Calculated properties

RPBE//rev-vdW-DF2 predicts that the reaction H2O* + O* → 2 OH* on Al-terminated γ-TiAl(110) (remark: not checked against measurements) has a reaction energy (each species adsorbed separately) of 0.01 eV.